Computed values

Q: What does r²SCAN give for Sn4Ge3Si3 in Imm2, No. 44 (biaxially strained by -4.5% in the (001) plane)?
A: The volume is 25.1 Å^3/atom.